Calculated properties

DFT-LDA predicts that ordered Hf0.4Ti0.6N [Immm] has a density of states within about 0.4 eV of the Fermi energy of 0.368 states/eV per atom.